DFT results

compound  symmetry  case  method  remark  result
wurtzite GaN  -  complex of a tin dopant on a gallium site and a cadmium dopant on a gallium site (SnGa–CdGa), charge +1, spin 1/2, about Cs symmetry, nucleus: Sn with 4 N at 2.02 to 2.05 Å, part of the defect, 5.2 Å from the atom with the most spin  PBEsol on HSE06 geometries  the isotropic part lacks core polarization  isotropic ¹¹⁹Sn hyperfine coupling a 21.9 MHz; axial ¹¹⁹Sn hyperfine coupling b (A∥ = a + 2b) -3.58 MHz
the reaction Si3H8* → SiH3SiH2SiH2* + H* on Ni-terminated δ-Ni2Si(100) (axes b < a < c) precovered with 2.9 PF3 per nm²  -  1.05 nm² cell  harmonic transition-state theory on rev-vdW-DF2  this method missed its lab check on clean surfaces' barriers; the layer rearranges into a higher form than its reference, and a lower one may exist; an adsorbate has partly split; it may split as it lands  log10 of the forward rate constant in s⁻¹ (200 °C) 12.7; log10 of the forward rate constant in s⁻¹ (300 °C) 12.8; log10 of the forward rate constant in s⁻¹ (400 °C) 12.9
bare (-111) surface of monoclinic HfO2  -  band of the symmetric C-H stretch of CH3 bonded to N (the higher in wavenumber of 2 such; 2 modes per cell) at the reacting site after the step SiMe2(NMe2)2 → SiMe2(NMe2)* + NMe2*, computational cell 1.3 nm² in area  rev-vdW-DF2  the product may have lower forms  mean length of the stretching bonds 1.105 Å
wurtzite AlN  P6_3mc  complex of hydrogen in an interstitial position and a calcium dopant on an aluminum site (H_i–Ca_Al), charge -1, spin 1/2, about Cs symmetry, nucleus: Al with 4 N at 1.82 to 1.91 Å, 3.91 Å from the atom with the most spin, mean of 2 alike  r²SCAN on HSE06 geometries  this charge is never the stable one  quadrupole coupling eQVzz/h of ²⁷Al -4.03 MHz; net spin on the atom (in its Voronoi cell) 0.016 electrons
β-Si3N4(0001) with 6.0 NH2/nm² and 6.0 NH/nm²  -  band of the antisymmetric N-H stretch of weakly hydrogen-bonded NH2 bonded to Si (2 modes per cell) at the reacting site after the step N-H* + HfBr4 → N-HfBr3* + HBr, computational cell 1.5 nm² in area  DFT (PBEsol)  not checked against measurements; the product may have lower forms  infrared intensity (per cell, field normal to the surface) 1.1 km/mol
the reaction AlH2* → AlH* + H* on Al/Cu-terminated η2-CuAl(001) (axes b < c < a)  -  -  harmonic transition-state theory on optB88-vdW//rev-vdW-DF2  the same calculation in rev-vdW-DF2 missed its lab check on barriers  log10 of the forward rate constant in s⁻¹ (200 °C) 7.5; log10 of the forward rate constant in s⁻¹ (300 °C) 8.6; log10 of the forward rate constant in s⁻¹ (400 °C) 9.3; log10 of the backward rate constant in s⁻¹ (300 °C, per site at unit coverages) 8.1
amorphous Ga2O3  -  O atom (bonded to 4 Ga at 1.91 to 2.25 Å), defect-free, quenched sample 5  LAK on r²SCAN geometries  such values missed their lab check; a learned potential made the glass; the sign means little, as η is near 1  quadrupole coupling C_Q of ¹⁷O 2.10 MHz
amorphous InGaZnO4  -  reaction In-O + H2 → In-H + H-O of one molecule with one In-O bond, at one 2.26 Å bond picked as typical, with the attacked In bonded to 6 O, and the leaving O to 2 Zn and 2 In at angles of 90°, 99° and 132° to the bond, with the molecule beside it, before it reacts  r²SCAN+rVV10  a learned potential made the glass  Bader charge of the attacked In 1.93 e; Bader charge of the leaving O -1.27 e; Bader charge of the molecule's attacking H 0.12 e; Bader charge of the transferred H -0.14 e